DFT results

According to r2SCAN, CsCu4As2 in R-3m, rhombohedral has a formation energy of -0.2 eV/atom.